At the HISS+SOC level, ordered CdS0.8Se0.2 (space group I-4) shows a theoretical VBM–CBM gap of 2.33 eV. According to HSE06, the (11-20) face of 2H-Au (t_film = 8.5 Å) has a theoretical VBM–CBM gap of 0.00 eV. When bulk Au (phase not stated) is measured, the band gap is 0 eV (a metal, no gap). According to WC, the (100) face of yttrium rhodium aluminum germanide Y2RhAl4Ge2 (space group I4/mmm) (t_film = 8.3 Å) has a theoretical VBM–CBM gap of 0.00 eV. At the HSE06 level, the (100) face of scandium aluminum germanide ScAlGe (space group Cmcm) (t_film = 9.8 Å) shows a theoretical VBM–CBM gap of 0.00 eV. According to TASK, the (11-20) face of magnesium zinc phosphide MgZn2P2 (space group P-3m1) (t_film = 9.8 Å) has a theoretical VBM–CBM gap of 1.72 eV. At the r²SCAN level, In3Al2NP4 (space group Cm) shows a theoretical VBM–CBM gap of 0.88 eV. At the r²SCAN level, LiSrP (space group P63/mmc) shows a theoretical VBM–CBM gap of 1.74 eV. At the LDA level, a two-dimensional crystal of GeBi2S2Te2 (space group R3m) (layer number N = 1) shows a theoretical VBM–CBM gap of 0.73 eV.